Simulation summary

## rhombohedral Li2Cd(CO3)2 in R-3
r2SCAN+D4 results
formation energy from the elements: -1.78 eV per atom

## orthorhombic CsMo2Br7 in Fmm2
rev-vdW-DF2 results
formation energy from the elements: -0.82 eV per atom